| Compound | Symmetry | Case | Method | Remark | Binding energy of a single interstitial H atom [eV] | Relaxation volume Ω_rel of an interstitial hydrogen atom [Å3] | net cell magnetic moment change ΔM for one added H atom [μ_B] |
|---|---|---|---|---|---|---|---|
| ErPdZn | P-62m | H_i | r2SCAN meta-GGA | 4f moments left out | 0.26 | 3.8 | 0.00 |